Computed values

With DFT (r2SCAN), we obtain for LiRh2Ge in Fm-3m an electrical resistivity of a square nanowire 8 nm wide at 300 K (r2SCAN) of 17.1 μΩ-cm. With r2SCAN+rVV10, we obtain for monoclinic sodium hexachlorozirconate a lowest optical phonon frequency of 35 cm^-1, a maximum zone-center phonon frequency with LO-TO splitting of 355 cm^-1 and a vibrational frequency of sodium moving in phase with its own copies of 139 cm^-1. With r2SCAN+rVV10, we obtain for Li2CeCl6 in P-31m a formation energy of -2.2 eV/atom. Calculations on SrY3Te4 in Pm-3m with DFT (r2SCAN) yield a volume of 31 Å3/atom. With DFT (r2SCAN), we obtain for Sc3GaO in Pm-3m a magnetization M of 0.0 μB/atom. Calculations on lutetium oxyselenide (Lu2O2Se) in P-3m1 with a calculation of effective masses (r2SCAN on HSE06's structure, without spin-orbit coupling) yield an avg. m_h* of 0.73 m_0, a conduction-band density of states effective mass of 0.45 m_0, a smallest principal value of the conduction-band effective mass tensor of 0.44 m_0, a maximum directional electron effective mass of 0.45 m_0, a vertical energy gap from the conduction band edge to the next band up of 1.93 eV and a valence-band DOS effective mass of 2.05 m_0. With DD-r2SCANH with spin-orbit coupling, we obtain for CsSbO2 in C2/c a calculated band gap of 4.6 eV. Calculations on NaTlS in P4/nmm with hybrid DFT (HSE06) yield a high-frequency dielectric constant of 6.38, a minimum optical phonon frequency at q = 0 of 43 cm^-1, a maximum zone-center phonon frequency with LO-TO splitting of 270 cm^-1 and a mean polar phonon frequency of 64 cm^-1.